Computed values

Formula; Symmetry; System; Theory; Result
BaHgSe2; Pmc21; (121) surface; r2SCAN+rVV10; surface energy 0.5 J/m2
Pd6Ge5Sb; P21/m; -; r2SCAN; "shear modulus 43 GPa; Young's modulus 116 GPa"
BeGeAs2; P41212; -; r2SCAN; "density 4.61 g/cm³; energy above competing phases 97 meV/atom; cohesive energy 3.50 eV/atom"
Mg8InBi6; R-3; -; r2SCAN+rVV10; "shear modulus 16 GPa; Young's modulus 43 GPa"
Ag16Cd7Mn2Sn7Te24S6I2; Cm; -; HSE06; theoretical band gap 0.7 eV
Li2Ni3O6; C2/m; -; r2SCAN; formation energy -1.4 eV/atom
scheelite-type AgReO4; -; (123) face; r2SCAN+rVV10; surface energy 0.5 J/m2
Hf3N4; Fd-3m; (311) face; r2SCAN; surface energy 2.0 J/m2
ErPt2Ga; P63/mmc; -; r2SCAN; formation energy -1.2 eV/atom
Ti2ON2; P1; -; r2SCAN+rVV10; magnetic moment 0.0 μB/atom
Cu15Sb4BTe20; I-4; -; r2SCAN; formation energy -0.1 eV/atom
Bi2GeWO8; P-1; -; r2SCAN; magnetic moment 0.0 μB/atom
Dy4Cu6S9; P-3m1; (30-31) face; r2SCAN; surface energy 0.5 J/m2
EuAl3; P63/mmc; -; r2SCAN; "shear modulus 48 GPa; Young's modulus 115 GPa"
MgZr4O9; I-4; -; r2SCAN; formation energy -3.6 eV/atom
Tl2Cu7Mg16Al7Se32; Amm2; -; r2SCANh; volume 25 Å³/atom